Computed values

ZnCdSn₂P₃As (P1) by HSE06 => lattice parameter a 5.836 angstrom, b-axis length 5.857 angstrom, c-axis lattice parameter 7.109 angstrom, volumetric mass density 4.884 g/cm³, avg. NN distance r_NN 2.470 angstrom, shortest center-to-vertex distance in the Cd coordination polyhedron 2.559 angstrom
Zr₃Ti₆CN₂ (C2/m) by vdW-DF3-opt2 (remark: doubtful: it includes the strain energy of another functional's geometry) => ΔE_mix vs. Cmmm ZrTi₂N and Cmmm ZrTi₂C -3.766 meV/atom
Ta₂PdSi₂ (Immm) by HSE06 => lowest zone-center optical phonon frequency (negative if imaginary) 76.38 cm⁻¹
Hf₂RuZn (P4/mmm) by PET-OMAD-S (machine-learned potential) => volume 17 Å3/atom
HfSnS2Se2 (Cm), -4.5% uniaxial strain along [001], other dimensions held by r²SCAN+D3(BJ) => lowest zone-center optical phonon frequency (negative if imaginary) 52.66 cm⁻¹
TaHfSi (Fmmm) by r2SCAN => electronic density of states near the Fermi level (within about 0.2 eV) 0.520 states/eV per atom, Drude ħω_p (rms average over x, y and z) 4.027 eV, direction-averaged ρλ 14.89 10⁻¹⁶ Ω m²
Zr₄AlAsN₂ (P6̄m2) by PBEsol => E_f -1.3 eV atom⁻¹
YInSTe (R3m) by LDA => lowest zone-center optical phonon frequency (negative if imaginary) 62.28 cm⁻¹